{"formula": "RhAsO₄", "sg": "#109", "case": "(101) slab, top layer As, then O, from the bulk band edges", "xc": "HSE06", "ionization potential (IP) [eV]": 5.51}
{"formula": "SnPbTe₂", "sg": "#160", "case": "(011̄8) slab, top layer Sn, then Te, from the bulk band edges", "xc": "HSE06", "ionization potential (IP) [eV]": 4.31}
{"formula": "In₄CuAg₃Te₈", "sg": "#81", "case": "(101) slab, top layer 2 Te, then 2 In, from the bulk band edges", "xc": "r²SCAN+rVV10", "ionization potential (IP) [eV]": 5.13}
{"formula": "Gd₂Si₂O₇", "sg": "#14", "case": "(010) slab, top layer O (out of GdO), then half a layer of O, half a layer of O, Si, O, Gd (out of GdO) and GdSiO, from the bulk band edges", "xc": "HSE06", "ionization potential (IP) [eV]": 8.70}
{"formula": "Au₂Tl₂P₂Se₆", "sg": "#12", "case": "(110) slab, top layer Se, then Tl, from the bulk band edges", "xc": "HSE06", "ionization potential (IP) [eV]": 5.59}
{"formula": "PdPt2F9", "sg": "C2", "case": "(101) surface, ending in PtF2 over F, from the bulk band edges", "xc": "r2SCAN", "ionization potential (IP) [eV]": 7.48}
{"formula": "ZnSO₄", "sg": "#63", "case": "(111) slab, top layer half a layer of Zn, then O, from the bulk band edges", "xc": "HSE06", "ionization potential (IP) [eV]": 9.16}
{"formula": "GaLaOSe₂", "sg": "#29", "case": "(110) slab, top layer LaSe, then Ga, from the bulk band edges", "xc": "HSE06", "ionization potential (IP) [eV]": 5.62}
{"formula": "NiMg₃O₄", "sg": "#221", "case": "(310) slab, top layer NiO (out of MgNiO₂), then half a layer of Mg₂O₂ and MgNiO₂, from the bulk band edges", "xc": "r²SCAN+U", "ionization potential (IP) [eV]": 5.68}
{"formula": "ZrS₃", "sg": "#11", "case": "(102) slab, top layer S, then S, Zr, S, S, S and S, from the bulk band edges", "xc": "HSE06", "ionization potential (IP) [eV]": 6.42}
{"formula": "RuNiSrO₆", "sg": "#5", "case": "(021) slab, top layer O, then 2 O, from the bulk band edges", "xc": "r²SCAN+U", "ionization potential (IP) [eV]": 6.54}
{"formula": "Ge₄SeS₃", "sg": "#6", "case": "(001) slab, top layer S, then Ge, Ge, S and S, from the bulk band edges", "xc": "HSE06", "ionization potential (IP) [eV]": 5.21}
{"formula": "V₂SrO₆", "sg": "#62", "case": "(001) slab, top layer O, then O and VO, from the bulk band edges", "xc": "r2SCAN", "ionization potential (IP) [eV]": 7.53}
{"formula": "FeCuCa₂O₃Se", "sg": "#129", "case": "(001) slab, top layer half a layer of Cu, then Se, from the bulk band edges", "xc": "r2SCAN", "ionization potential (IP) [eV]": 5.14}
{"formula": "PtAgTeO₆", "sg": "#15", "case": "(001) slab, top layer 3 O, then PtTe, from the bulk band edges", "xc": "HSE06", "ionization potential (IP) [eV]": 9.06}
{"formula": "Sr₃P₁₄", "sg": "#14", "case": "(010) slab, top layer half a layer of SrP₂, then P, from the bulk band edges", "xc": "r2SCAN", "ionization potential (IP) [eV]": 4.45}